Calculated properties

Pd4Cu3In2 [C2/m] by r2SCAN => density of states within about 0.2 eV of the Fermi level 0.342 states/eV per atom
Y3Ni2Zn [P4/mmm, #123], (101) face, 6.5 Å film by HISS => calculated band gap 0.00 eV
Nb3WSeTe7 [Cm, #8], neutral native Te interstitial, 36-atom cell by r2SCAN+rVV10 => largest shift of a host atom 1.717 Å
BaPd2Au4 [I4/mmm, #139], neutral Au antisite on the Ba site, 28-atom cell, from the pure elements by OFR2 (remark: doubtful: it includes the strain energy of another functional's geometry) => formation energy 3.70 eV